DFT results

| Crystal | Symmetry | System | Method | Remark | log₁₀ solubility of F (F/host atomic ratio) at 100 °C | log₁₀ solubility of F (F/host atomic ratio) at 400 °C | log₁₀ solubility of F (F/host atomic ratio) at 800 °C |
|---|---|---|---|---|---|---|---|
| hafnium | P6₃/mmc, hexagonal | F bound to a monovacancy, vacancies in thermal equilibrium, HF and H₂ partial pressures of 1 bar each, neglecting compound formation | DFT (r2SCAN) | not checked against measurements | -12.6 | -8.5 | -6.6 |
| RuTi | Pm3̄m, cubic | interstitial F atom, p(F₂) = 1 bar, compound formation neglected | RPBE on rescaled r²SCAN geometries | not checked against measurements | -19.6 | -12.5 | -9.1 |